Within DFT-r2SCAN, TaReO6 (P21) is found to have a formation energy of -2.27 eV/atom.
GdIBrCl (P1̄) was studied in r2SCAN+rVV10, where its formation energy equals -2.10 eV/atom.
Within DFT-r2SCAN, pabstite (BaSnSi₃O₉) is found to have a formation energy of -2.89 eV/atom.
TiCoAs (Pnma) was studied in DFT-r2SCAN, where its formation energy equals -0.76 eV/atom.
Within r2SCAN+rVV10, TlSn2Br5 (I4/mcm) is found to have a formation energy of -0.89 eV/atom.
Within DFT-PBEsol, TiCuGe₂ (P4/nmm) is found to have a formation energy of -0.42 eV/atom.